[transition-state theory on rev-vdW-DF2//r²SCAN+rVV10 (no better than guessing on published processes)] clean platinum (111) versus OH-terminated amorphous SiO2 (4.1 OH/nm²), initial uptake of bis(acetylacetonato)dicarbonylruthenium with no inhibitor, precursor partial pressure 10 Pa (remark: this method missed its lab check on sticking probabilities; first steps on ideal surfaces, not a film's selectivity; one patch of a glass that a learned potential made; the slab has a lower form; this approach missed its lab check on selectivity; uptake on Pt(111) may be too high; uptake on SiO2 is rough): log10 of the relative uptake rate on Pt(111) versus SiO2 at 250 °C = 11.5, log10 of the relative uptake rate on Pt(111) versus SiO2 at 350 °C = 10.0